Calculated properties

crystal  case  method  remark  result
wz-Al₀.₈₃Sc₀.₁₇N with a cation-site In concentration of 4.17%  fully relaxed, one Al₃₈Sc₈In₂N₄₈ SQS, lowest unconstrained polarization switching pathway found for 48 f.u.  r2SCAN+rVV10  -  V_TS per cation 22.58 Å^3; axial ratio c/a at the transition state 1.572; calculated band-gap energy (at the transition state) 3.60 eV
P42/nmc-phase HfO₂ whose cation sites are 6.25% Gd and whose O sites are 1.56% vacant, the vacancies compensating the dopant  epitaxially strained to the (111) plane of the polar phase at -3% biaxial strain, in its own lowest-energy orientation, single Hf₃₀Gd₂O₆₃ SQS  r2SCAN+rVV10  the tetragonal cell is distorted, and is tetragonal only on average  V per cation 34.14 Å^3; (σ_xx + σ_yy)/2 with z along the plane normal, tensile positive 0.0 GPa
Sc-doped antipolar orthorhombic Pbca Hf₀.₅Zr₀.₅O₂ with 6.25% Sc on the cation sites and 1.56% charge-compensating O vacancies on the O sites  epitaxially strained to the (001) plane of the polar phase at +2% biaxial strain, in its own lowest-energy orientation, single Hf₁₅Zr₁₅Sc₂O₆₃ SQS  r2SCAN+rVV10  -  V per cation 33.93 Å^3; (σ_xx + σ_yy)/2 with z along the plane normal, tensile positive 6.9 GPa
C-substituted Pbca ZrO₂ (antipolar orthorhombic), C/(all cations) = 12.5%  σ = 0, single SQS configuration, Zr₂₈C₄O₆₄  r2SCAN+rVV10  -  V per cation 34.04 Å^3
zb-Al₀.₆₇Sc₀.₃₃N:Ti with Ti on 18.8% of cation sites and compensating cation vacancies on 6.25%  σ = 0, single SQS configuration, Al₂₀Sc₁₆Ti₉N₄₈  r2SCAN+rVV10  -  V per cation 23.86 Å^3
Hf₀.₅Zr₀.₅O₂ (polar orthorhombic Pca2₁) doped with Ga on 12.5% of the cation sublattice and charge-balanced by vacancies on 3.12% of O sites  (001) thin film under -2% biaxial strain, one quasirandom Hf₁₄Zr₁₄Ga₄O₆₂ supercell  r2SCAN+rVV10  -  V per cation 32.40 Å^3; mean polar displacement of the anions from their fluorite sites 0.214 Å; (σ_xx + σ_yy)/2 with z along the plane normal, tensile positive -8.7 GPa
magnesium-doped ZnO, hexagonal BN-like polymorph with planarity enforced, 50% cation-site doping  in-plane cell vectors of the wurtzite phase's (0001) plane scaled by +2% biaxial strain, one special quasi-random Zn₂₄Mg₂₄O₄₈ cell  r2SCAN+rVV10  -  V per cation 21.26 Å^3; unit-cell c/a ratio 1.351; (σ_xx + σ_yy)/2 with z along the plane normal, tensile positive -13.7 GPa
polar orthorhombic (Pca21) HfO2 with Nb on 12.5% of the cation sites and N on 6.25% of the anion sites  stress-free, one quasi-random Hf28Nb4O60N4 cell, uniform polarization reversal through the tetragonal structure  r2SCAN+rVV10  the tetragonal structure is distorted  V_TS per cation 33.19 Å^3; calculated band-gap energy (at the transition state) 2.97 eV
wz-AlN:Ca,Zr with 8.33% Ca and 8.33% Zr as percentages of all cation sites  (0001) thin film under -1% biaxial strain, one quasirandom Al₄₀Ca₄Zr₄N₄₈ supercell  r2SCAN+rVV10  -  V per cation 22.20 Å^3; unit-cell c/a ratio 1.603; ⟨u⟩ 0.3830; (σ_xx + σ_yy)/2 with z along the plane normal, tensile positive -3.8 GPa
wurtzite GaN with Y on 8.33% of the cation sites  (0001) film at +3% biaxial strain, one quasi-random Ga44Y4N48 cell  r2SCAN+rVV10  -  V per cation 24.52 Å^3; unit-cell c/a ratio 1.535; ⟨u⟩ 0.3883; (σ_xx + σ_yy)/2 with z along the plane normal, tensile positive 10.5 GPa
Hf₀.₅Zr₀.₅O₂ (polar orthorhombic Pca2₁) doped with Zn on 3.12% of the cation sublattice and charge-balanced by vacancies on 1.56% of O sites  fully relaxed, one Zr₁₆Hf₁₅ZnO₆₃ SQS, uniform shift-across (SA) switching path through Pbcm, O passing through the cation planes  r2SCAN+rVV10  -  V_TS per cation 32.78 Å^3; calculated band-gap energy (at the transition state) 3.74 eV
wurtzite Al0.75Sc0.25N with Hf on 12.5% of the cation sites and compensating vacancies on 4.17% of the cation sites  stress-free, one quasi-random Al28Sc12Hf6N48 cell, lowest unconstrained path found for polarization reversal in 48 formula units  r2SCAN+rVV10  -  V_TS per cation 23.00 Å^3; axial ratio c/a at the transition state 1.376; calculated band-gap energy (at the transition state) 2.40 eV
wz-GaN:Mg,Hf with 8.33% Mg and 8.33% Hf as percentages of all cation sites  (0001) thin film under 0% biaxial strain, one quasirandom Ga₄₀Mg₄Hf₄N₄₈ supercell  r2SCAN+rVV10  -  V per cation 23.42 Å^3; unit-cell c/a ratio 1.607; ⟨u⟩ 0.3806; (σ_xx + σ_yy)/2 with z along the plane normal, tensile positive 0.0 GPa
wz-Al₀.₈₃Sc₀.₁₇N with a cation-site Gd concentration of 4.17%  unstressed, one Al₃₈Sc₈Gd₂N₄₈ SQS, uniform polarity inversion across the flat-layer hexagonal state  r2SCAN+rVV10  4f levels left out  V_TS per cation 21.32 Å^3; axial ratio c/a at the transition state 1.266; calculated band-gap energy (at the transition state) 2.44 eV
polar orthorhombic (Pca2_1) ZrO₂, Mo on 12.5% of cation sites, compensating cation vacancies on 6.25% of cation sites  σ = 0, single SQS configuration, Zr₂₆Mo₄O₆₄  r2SCAN+rVV10  -  V per cation 34.02 Å^3; mean polar displacement of the anions from their fluorite sites 0.217 Å
wz-GaN with a cation-site Sc concentration of 41.7%  (0001)-oriented film at -2% biaxial strain, single Ga₂₈Sc₂₀N₄₈ special quasirandom structure, lowest unconstrained polarization-switching path found for 48 formula units  r2SCAN+rVV10  -  V_TS per cation 25.15 Å^3; axial ratio c/a at the transition state 1.667; calculated band-gap energy (at the transition state) 2.94 eV